First-principles data

Within r2SCAN on r2SCAN+rVV10 geometries, one N2 molecule in Sc2O3 (amorphous) (most favorable site in one cell, center to nearest glass atom 0.87 Å before insertion, shortest contact after insertion 2.30 Å for N–Sc) (remark: not checked against measurements; a learned potential made the glass; bonds of the glass change; for the intact gas, which may also react with the glass) is found to have a ΔE_sol (free gas → dissolved state, negative if exothermic) of 2.22 eV. subsurface F migration toward the Si-terminated (112) surface of tetragonal-phase WSi2 (F overlayer of areal density 4.8 nm⁻² (4 atoms per cell), most weakly held atom rising from its optimal site 2.15 to 4.3 Å beneath the surface to its optimal site no more than 2.15 Å beneath it, remainder left adsorbed) was studied in BEEF-vdW + harmonic transition-state theory on rescaled rev-vdW-DF2 geometries and vibrations (remark: not checked against measurements; metastable, as a structure with a displaced host atom lies lower), where its log₁₀[k(200 °C)/s⁻¹] equals 2.3, its log₁₀[k(300 °C)/s⁻¹] equals 4.2 and its log₁₀[k(400 °C)/s⁻¹] equals 5.5. A Ga atom (bonded to 4 O; 3.16 Å from the defect) at an O vacancy with one H 3.9 Å away (charge -1; as H on metal; the missing O was bonded to 1 Ga and 3 Zn; the metals nearest to the vacant site are Ga at 1.6 Å, Zn at 1.6 Å, Ga at 2.0 Å, Ga at 3.2 Å and Ga at 3.3 Å) in amorphous multicomponent oxide with In, Ga and Zn cations in a mole ratio of 1:3:2 was studied in HSE06 on r2SCAN geometries (remark: such values missed their lab check; a learned potential made the glass; it may ionize in a larger cell; metals trap two of the electrons, and in HSE06 such forms are almost never as stable as charge +1; the sign means little, as η is near 1), where its ⁷¹Ga quadrupolar coupling constant C_Q equals -10.2 MHz. Within r2SCAN meta-GGA, cleavage on the (111) plane of HfC (Fm-3m) (cut between atomic planes 1.34 Å apart, with Hf outermost on one side and C on the other) (remark: r2SCAN probably overstates the clean faces' magnetism) is found to have a cohesive stress at a rigid separation of 0.15 Å of 31.8 GPa, a cohesive stress at a rigid separation of 0.3 Å of 53.9 GPa, a cohesive stress at a rigid separation of 0.45 Å of 67.4 GPa, a cohesive stress at a rigid separation of 0.6 Å of 73.4 GPa, a cohesive stress at a rigid separation of 0.68 Å of 74.4 GPa and a cohesive stress at a rigid separation of 0.8 Å of 72.8 GPa. A Cu–S defect pair (Cu(Zn)–S(O)) in wurtzite zinc monoxide (charge +2, spin 1/2, about C1 symmetry, nucleus: Cu with 2 O at 1.82 Å, 1 S at 2.18 Å and 2 Zn at 2.59 to 2.72 Å, part of the defect and with the most spin) was studied in r2SCAN on HSE06 geometries, where its Voronoi atomic spin population ρ equals 0.454 electrons. Within rev-vdW-DF2//r2SCAN+rVV10, Zr(NMe2)4 adsorbed on Ge(100)-(2×1), with one OH and one H on each dimer, and every OH on the same side of the row (coverage 0.78 per nm², reacted: ZrC8H25N4 (with H from the surface, on O)) (remark: not checked against measurements; other products may be lower) is found to have a reactive chemisorption energy, gas-phase reference (negative = exothermic) of -2.42 eV. an additional Ni atom in phosphosilicate glass (PSG) containing one P atom for every eight Si atoms (total charge +1, sample mean over the set of cells) was studied in r2SCAN+rVV10 on r2SCAN geometries (remark: not checked against measurements; the glass is a bond-switching model), where its barrier to diffuse 10 Å from its lowest-energy site equals 1.19 eV. Within r2SCAN meta-GGA, Co on Sn's site in rutile SnO2 (P42/mnm) (net spin 1 μB at charge 0 and 2 μB at charge -1, in a metastable form at charge -1) (remark: a lower electronic state was found; such barriers missed their lab check, and real ones can be far lower) is found to have a classical barrier to electron trapping by the defect in charge state 0, from configuration-coordinate curves of 0.07 eV, a Marcus electron-capture barrier, q = 0 of 0.06 eV, a classical barrier for hole capture at charge state -1 (configuration-coordinate diagram) of 0.15 eV and a Marcus-theory energy barrier to hole capture, initial charge -1 of 0.12 eV. An O atom (of a hydroxyl; neighbours Ga at 2.18 Å (which has 5 O), In at 2.21 Å (6 O), In at 2.45 Å (4 O); H at 0.971 Å; 0.97 Å from the defect) at interstitial H (charge -1; as a hydroxyl; nearest metals Ga at 2.5 Å, In at 2.7 Å, Ga at 2.9 Å, In at 2.9 Å and Ga at 3.1 Å) in amorphous In-Ga-Zn oxide (In:Ga:Zn = 2:3:1) was studied in r2SCAN meta-GGA (remark: not checked against measurements; a learned potential made the glass; metals trap two of the electrons, and in HSE06 such forms are almost never as stable as charge +1; without the cell's charged background, about 0.2 eV higher per unit of positive charge; with the core hole its sign may differ), where its O 1s binding energy shift in the initial-state approximation, relative to the O mean in the pristine film equals 0.46 eV and its initial-state chemical shift of the O 1s XPS binding energy from the same atom's defect-free value equals 0.38 eV. Within ωB97X-D3(BJ), the vapor-phase oxidative addition (OA) step Pt(CH2CHCH2)2 + CH4 → PtH(CH2CHCH2)2(CH3) (remark: a species has a lower, rearranged form) is found to have a Hirshfeld partial charge on Pt in the reaction product of 0.44 e. Within ωB97M-V/SMD//B3LYP-D4, the wet-etch reaction in which aqueous OH⁻ breaks the Si-Si bond of silicon modeled as a Si(SiH3)2(OH)-SiH3 cluster (4 additional explicit water molecules, 1 M etchant, associative mechanism) (remark: this method missed its lab check) is found to have a ΔE_elec of the product complex vs. separated reactants of -157.2 kJ mol⁻¹. An O atom (bonded to 4 In at 2.08 to 2.36 Å) in amorphous In-Ga oxide (In:Ga = 3:1) (defect-free, quenched sample 6) was studied in HSE06 on r2SCAN geometries (remark: such values missed their lab check; a learned potential made the glass), where its C_Q(¹⁷O) equals 1.59 MHz.